DFT results

r2SCAN+rVV10 gives SiH₃(NiPr₂) on pristine cubic (bixbyite) In₂O₃(111) (coverage 0.56 per nm², reacted: its Si on 1 O, rearranged, and in the adsorbate 1 Si-H bond opened and 1 N-H bond formed, and in the surface 1 In-O bond opened) (remark: not checked against measurements; electrons probably enter the slab's conduction band, so it's sensitive to the cell and method; other products may be lower) an E_ads for reactive adsorption from the gas phase (negative if exothermic) of -3.13 eV.
ωB97M-V//r2SCAN+rVV10 gives N2O adsorbed on Ge(100)-(2×1), with one OH and one H on each dimer, and every OH on the same side of the row (coverage 0.78 per nm², reacted: split into N2 (unbound) and O (on Ge), 1 N-O bond opened) (remark: not checked against measurements; other products may be lower) an E_ads for reactive adsorption from the gas phase (negative if exothermic) of -3.90 eV.